First-principles data

formula  system  theory  remark  distance from the Sb solute to the nearest W atom [Å]  distance from the Sb solute to the nearest Ti atom [Å]  distance from the Sb solute to the nearest Si atom [Å]  distance from the Sb solute to the nearest N atom [Å]  Bader charge of the antimony solute [e]  antimony solute atomic volume from Voronoi analysis [Å^3]
Sb substituting for Si at the coincidence interface of tetragonal WSi2(110) with Ti-terminated TiN(111)  most stable site, one solute atom per 0.71 nm², matched at 4:9 surface cells, rotated by 0.2°, TiN strained by 1.2% and 0.4%  DFT (r2SCAN)  an idealized interface, with no sites tried inside the TiN  2.68  2.73  2.74  3.47  -0.44  15.6